DFT results

1. tetragonal Au1 Ba1 Sc1 [P4/nmm], lutetium dopant on a scandium site, site fraction 1/8: PET-OMat-S (machine-learned potential) energy of substitution -0.15 eV
2. trigonal S3 Se1 W2 [P3m1], phosphorus dopant on a selenium site, site fraction 1/4: rev-vdW-DF2 energy of substitution 1.19 eV
3. trigonal Ga7 In1 Se5 Te3 [P3m1], sulfur dopant on a selenium site (site 3 of 5), site fraction 1/15: rVV10 energy of substitution -0.22 eV
4. cubic N2 Si1 [Pa-3], chlorine dopant on a nitrogen site, site fraction 1/16: PBEsol energy of substitution 6.69 eV
5. rhombohedral C1 Hf2 Mg1 [R-3m], nitrogen dopant on a carbon site, site fraction 1/13: PBEsol energy of substitution -1.71 eV
6. Ba2AuIn4Ge3 [C222], Bi substituting for Ge (4-fold site), 1 in 9: PBEsol energy of substitution 0.12 eV
7. trigonal Al2 C2 Cr1 Nb3 [P3m1], tin dopant on an aluminum site (15-fold site), site fraction 1/8: rMS-RPBEl (remark: doubtful: it includes the strain energy of another functional's geometry) energy of substitution 0.30 eV
8. rhombohedral Bi1 Mg2 O6 Sc1 [R3], hafnium dopant on a scandium site, site fraction 1/7: SCAN+rVV10 (remark: doubtful: it includes the strain energy of another functional's geometry) energy of substitution -0.53 eV